Mg on Ga's site with added H near the interface of Al2O3 on GaN(0001), 0.6 Å into the GaN from interface 1, the Ga face, (0001), of GaN against Al2O3
functional: HISS
remark: one site in one model; shallow levels aren't counted
stable charge across the gap of GaN: 0.00 e